First-principles data

According to SCAN+rVV10, RhSeSO$_8$ (Cm) (at a pressure of 8 GPa) has a 589 nm reflectivity of 13.69 %, a refractive index n (λ = 589 nm) of 2.146, an extinction coefficient k at 589 nm of 0.219, a refractive index n (λ = 193 nm) of 1.635 and an extinction coefficient k at 193 nm of 0.788. According to MS2, Pb2FeTaO6 (P4/mmm) (-3.6% biaxial strain in the (110) plane) (remark: not the ground state; doubtful: the run may have ended in a false, metastable or unconverged electronic or spin state) has a 589 nm reflectivity of 26.79 %, a refractive index n (λ = 589 nm) of 3.116, an extinction coefficient k at 589 nm of 0.291, a refractive index n (λ = 193 nm) of 2.113 and an extinction coefficient k at 193 nm of 1.987. At the PBEsol level, Al$_4$B$_2$N$_2$As$_3$P (P1) (at a pressure of 10 GPa) shows a 589 nm reflectivity of 32.92 %, a refractive index n (λ = 589 nm) of 3.670, an extinction coefficient k at 589 nm of 0.275, a refractive index n (λ = 193 nm) of 2.090 and an extinction coefficient k at 193 nm of 2.671. According to r2SCAN, HfPd$_4$Al$_3$ (R$\bar{3}$m) has a 589 nm reflectivity of 55.07 %, a refractive index n (λ = 589 nm) of 2.659, an extinction coefficient k at 589 nm of 3.207 and an extinction coefficient k at 193 nm of 1.882. At the r²SCAN+D3(BJ) level, Pt₃TeSSe₄ (P3m1) shows a 589 nm reflectivity of 49.42 %, a refractive index n (λ = 589 nm) of 3.768, an extinction coefficient k at 589 nm of 2.658, a refractive index n (λ = 193 nm) of 1.901 and an extinction coefficient k at 193 nm of 1.713. According to PBEsol, BaYCrNiO$_5$ (P4mm) has a 589 nm reflectivity of 21.80 %, a refractive index n (λ = 589 nm) of 2.278, an extinction coefficient k at 589 nm of 0.952, a refractive index n (λ = 193 nm) of 2.003 and an extinction coefficient k at 193 nm of 0.933. At the r2SCAN level, Pt$_5$Ag (Cmmm) shows a 589 nm reflectivity of 74.93 %, a refractive index n (λ = 589 nm) of 2.013, an extinction coefficient k at 589 nm of 4.800, a refractive index n (λ = 193 nm) of 1.453 and an extinction coefficient k at 193 nm of 1.362. At the PBEsol level, Pb$_3$Zn$_3$S$_2$Te$_4$ (P4mm) shows a 589 nm reflectivity of 50.15 %, a refractive index n (λ = 589 nm) of 4.516, an extinction coefficient k at 589 nm of 2.410, a refractive index n (λ = 193 nm) of 1.190 and an extinction coefficient k at 193 nm of 2.003. At the PBEsol level, Nb$_6$Cr$_2$Sn (Imm2) ((001)-plane biaxial strain: +1.5%) shows a 589 nm reflectivity of 60.99 %, a refractive index n (λ = 589 nm) of 3.461, an extinction coefficient k at 589 nm of 3.948, a refractive index n (λ = 193 nm) of 1.031 and an extinction coefficient k at 193 nm of 2.629. According to PBEsol, inverse perovskite Sc$_3$InN (+1% axial strain in the [001] direction) has a 589 nm reflectivity of 52.35 %, a refractive index n (λ = 589 nm) of 4.193, an extinction coefficient k at 589 nm of 2.869, a refractive index n (λ = 193 nm) of 1.164 and an extinction coefficient k at 193 nm of 1.982. At the LDA level, Ti$_3$FeRh$_2$ (P4/mmm) shows a 589 nm reflectivity of 54.83 %, a refractive index n (λ = 589 nm) of 3.809, an extinction coefficient k at 589 nm of 3.256, a refractive index n (λ = 193 nm) of 0.851 and an extinction coefficient k at 193 nm of 2.455. At the HSE06+BSE level, Sc$_2$CdGeO$_5$ (P3m1) shows a 589 nm reflectivity of 20.16 % and a refractive index n (λ = 589 nm) of 2.630. According to PBEsol, YCuO$_3$ (R$\bar{3}$c) (remark: doubtful: two programs disagree under PBEsol) has a 589 nm reflectivity of 34.69 % and an extinction coefficient k at 589 nm of 1.799. According to PBEsol, ε-Fe2N-type ditungsten carbide ((11$\bar{2}$0)-plane biaxial strain: +1%) has a 589 nm reflectivity of 48.35 %, a refractive index n (λ = 589 nm) of 3.315, an extinction coefficient k at 589 nm of 2.656, a refractive index n (λ = 193 nm) of 2.228 and an extinction coefficient k at 193 nm of 2.118. At the HSE06 level, MoBiF$_6$ (R$\bar{3}$) shows a 589 nm reflectivity of 6.180 %, a refractive index n (λ = 589 nm) of 1.662, an extinction coefficient k at 589 nm of 0.000, a refractive index n (λ = 193 nm) of 1.870 and an extinction coefficient k at 193 nm of 0.019. When unstrained Cr (Im-3m) is measured, the refractive index is 3.19 (at 633 nm). At the r2SCAN level, Cr (chromium) (Im$\bar{3}$m) ((001)-plane biaxial strain: +1%) shows a 589 nm reflectivity of 62.49 %, a refractive index n (λ = 589 nm) of 4.966 and a refractive index n (λ = 193 nm) of 0.528. According to PBEsol, Ru$_2$RhNi$_2$Ga$_5$ (R$\bar{3}$m) (+1% [0001] uniaxial strain, lateral dimensions fixed) has a 589 nm reflectivity of 47.71 %, a refractive index n (λ = 589 nm) of 2.921, an extinction coefficient k at 589 nm of 2.640, a refractive index n (λ = 193 nm) of 2.418 and an extinction coefficient k at 193 nm of 2.521.